DFT results

BEEF-vdW run on Pd8NbTi2 (No. 2) finished: density of states within about 0.4 eV of the Fermi level = 0.620 states/eV per atom
MVS run on Zr6BiSb (Pm-3), neutral Bi-on-Sb antisite, 32-atom cell finished: density of states within about 0.4 eV of the Fermi level = 1.225 states/eV per atom
r2SCAN run on CoMg (No. 227), Mn dopant on a Co site (Mn(Co)) (site 1 of 2), substitution level 1/12 finished: density of states within about 0.4 eV of the Fermi level = 0.710 states/eV per atom, spin polarisation near the Fermi level = -47.23 %, largest spin moment on one atom = 3.327 μB
PBEsol run on Ru3P2 (P-3m1) finished: density of states within about 0.4 eV of the Fermi level = 0.585 states/eV per atom